Simulation summary

At the PBEsol level, H interface diffusion at the Cu(111) ∥ α-Al₂O₃(0001) CSL interface (Al-terminated) (domain-matched at 13:4 surface unit cells, 13.9° twist, Al₂O₃ carrying strains of -4.2% and -4.2%) (remark: the same calculation in r2SCAN missed its lab check; an idealized interface; the cell's two interfaces act on each other across the thin layer) shows a sum of migration energy along [1̄01] and any defect formation energy of 0.51 eV, a sum of migration energy along [12̄1] and any defect formation energy of 0.51 eV, an activation energy difference relative to bulk diffusion, along the easiest direction of 0.10 eV and a minimum Q_gb plus segregation energy, relative to lattice diffusion of -0.42 eV.